Calculated properties

1. rhombohedral TiTaNb2Mo4 (space group R-3m, #166), lattice fixed to that of TiTaW2Mo4: MS-PBEl density of states within about 0.2 eV of the Fermi energy 0.867 states/eV per atom
2. orthorhombic Sr2CaAu (space group Amm2, #38): MS-B86bl density of states within about 0.2 eV of the Fermi energy 0.688 states/eV per atom, average band velocity magnitude at E_F 3.752 10⁵ m/s
3. trigonal NbPtS2Se2 (space group P-3m1, #164): BEEF-vdW (remark: doubtful: it relaxed to a cell whose proportions differ from the given one's by over 8%) density of states within about 0.2 eV of the Fermi energy 0.505 states/eV per atom, Voigt–Reuss–Hill shear modulus 13.25 GPa, VRH-averaged elastic modulus E 33.27 GPa, C11 104.0 GPa, C12 28.70 GPa, C13 5.59 GPa
4. L12 VNi3 (space group Pm-3m): DFT-PBEsol density of states within about 0.2 eV of the Fermi energy 1.260 states/eV per atom, average band velocity magnitude at E_F 1.523 10⁵ m/s, degree of spin polarisation around E_F 84.36 %, Voigt–Reuss–Hill shear modulus 101.7 GPa, VRH-averaged elastic modulus E 266.5 GPa, C11 331.1 GPa